Computed values

According to PBE0-D3(BJ)//ωB97X-D3(BJ), dissociative electron capture by gaseous SnClI$_2$ to give SnI$_2$⁻ and atomic chlorine (remark: not checked against measurements) has a thermochemical reaction threshold ΔE(0 K) of 0.26 eV. At the r2SCAN+rVV10//rev-vdW-DF2 level, c-C(CHCH$_2$)CHCHCHCHCH/Mo(111) (remark: the same calculation in rev-vdW-DF2 missed its lab check on binding energies) shows a ΔG$_{ads}$ (harmonic approximation, 200 °C, 10 Pa) of -2.28 eV, a ΔG$_{ads}$ (harmonic approximation, 300 °C, 10 Pa) of -1.98 eV and a ΔG$_{ads}$ (harmonic approximation, 400 °C, 10 Pa) of -1.67 eV. At the transition-state theory on HSE06-D3(BJ)//r2SCAN+rVV10 level, the reaction Si-H* + Mo(cht)(CO)3 → Si-Mo(CO)3(cht·H)* (Mo(cht)(CO)3 = tricarbonyl(cycloheptatriene)molybdenum) on H-capped silicon (100)-(2×1) surface, one H on each atom of the dimers (1.18 nm² slab cell, gas phase at 10 Pa) (remark: r2SCAN+rVV10 missed its lab check on sticking probabilities) shows an Arrhenius activation energy referenced to the adsorbed state at 250 °C of 0.98 eV, a log10 of the rate constant from the adsorbed state in s⁻¹ at 250 °C of 3.3, a log10 of the backward rate constant (s⁻¹) at 250 °C of 5.4 and a base-10 logarithm of the per-site forward rate in s⁻¹ at 250 °C, assuming no reverse reaction of -4.8. At the r²SCAN level, an O atom (bonded to 4 In; 3.86 Å from the defect) at an O vacancy holding two H (charge +2; as one H on metal and a hydroxyl; the missing O was bonded to 1 In, 1 Ga and 1 Zn; nearest metals Ga at 1.8 Å, Zn at 2.1 Å, In at 2.1 Å, Ga at 3.0 Å and Zn at 3.6 Å) in amorphous In-Ga-Zn oxide (In:Ga:Zn = 2:1:1) (remark: such values missed their lab check; a learned potential made the glass; includes a lasting rearrangement of the glass) shows a C_Q(¹⁷O) of -2.51 MHz and an EFG asymmetry parameter η of 0.27. At the rev-vdW-DF2 level, RuOF* → RuO* + F* on Ru(0001) already carrying 23.6 × 10¹⁴ B adatoms/cm² (A = 1.02 nm²) (remark: this method missed its lab check on clean surfaces' barriers; a pose with a barely broken bond is lower; an adsorbed state may be short-lived; the layer has a lower arrangement that the search missed; the surface itself rearranges; the search may have missed a lower arrangement of the layer; only an estimate, as no saddle converged) shows a forward activation barrier from the adsorbed reactant of 0.07 eV. At the ωB97M-V//r2SCAN+rVV10 level, the reaction O-H* + hexyne → O-(hexyne·H)* (hexyne = 3-hexyne) on OH/NH-covered β-Si$_3$N$_4$(0001), with 6.0 OH nm⁻² and 6.0 NH nm⁻² (supercell area of 1.50 nm²) (remark: not checked against measurements; the slab has a lower form) shows a reaction energy from the separated reactants to the adsorbed products, with the surface annealed of -1.47 eV. According to ωB97M-V//ωB97X-D3(BJ), gaseous TaCl2(NMe2)⁻ (anion of: dichloro(dimethylamido)tantalum) (remark: a ground state's spin is unsure) has a ground-state spin multiplicity (2S + 1) of 2. At the HSE06 on r2SCAN geometries level, LiTaO$_3$ (lithium metatantalate) in No. 161 (LiNbO$_3$-type crystal, [0$\bar{1}$11] shear loading on (01$\bar{1}$2), cell otherwise free to relax) (remark: on a coarse k-mesh that may miss the band edges) shows an E$_g$ at σ$_{max}$(r2SCAN) of 5.22 eV. At the optB88-vdW//rev-vdW-DF2 level, Ir(CH2CHCH2)2(CH2CCH2) adsorbed on Si-terminated IrSi(011) (axes b < a < c) (remark: the same calculation in rev-vdW-DF2 missed its lab check) shows a formation energy, ΔE$_{form}$, using solid Ir, CH$_4$ gas and H$_2$ gas as references of 7.72 eV. According to harmonic free energies on rev-vdW-DF2, an adlayer of atomic O on Si-terminated ZrSi2(021) (axes c < a < b) (0.92 nm² cell) (remark: not checked against measurements; rough, and ignores reactions; a lower bound, as no denser layer was counted) has a thermodynamic equilibrium coverage (T = 200 °C, p = 10 Pa O$_2$) of 17.5 per nm², a thermodynamic equilibrium coverage (T = 300 °C, p = 10 Pa O$_2$) of 17.5 per nm² and a thermodynamic equilibrium coverage (T = 400 °C, p = 10 Pa O$_2$) of 17.5 per nm². According to LAK on r2SCAN geometries, a Zn atom (bonded to 4 O; 3.92 Å from the defect) at an O vacancy (charge +2; the missing O was bonded to 4 Zn; nearest metals Zn at 2.4 Å, Zn at 2.5 Å, Zn at 2.5 Å, Zn at 2.6 Å and Zn at 2.8 Å) in amorphous In-Zn-O with In:Zn = 1:3 (remark: such values missed their lab check; a learned potential made the glass) has a ⁶⁷Zn quadrupole coupling constant (C_Q) of -17.4 MHz. At the transition-state theory on r2SCAN+rVV10 level, the reaction O-[C3H9Si]* + RuCpEt(CO)2 → O-Ru(C5H5)(CO)2* + [C3H9Si]Et (RuCpEt(CO)2 = dicarbonyl(cyclopentadienyl)(ethyl)ruthenium) at a full inhibitor layer of (dimethylamino)trimethylsilane (bound by SiMe3(NMe2) + H* → SiC3H9* + C2H7N; 0.7 per nm²) on methylated a-SiO$_2$ slab modeling SiOCH, bearing 2.8 Si-CH$_3$ groups and 1.4 OH groups per nm² (1.45 nm² slab cell, gas phase at 10 Pa) (remark: not checked against measurements; a higher saddle may lie on the way; a spectator ligand has slipped on or left its metal; one patch of a glass that a learned potential made; the slab may have a lower form; with estimated vibrations) shows a log10(A / s⁻¹) for the reaction from the adsorbed state at 250 °C of 12.4 and a log10 of the rate constant from the adsorbed state in s⁻¹ at 250 °C of -22.1.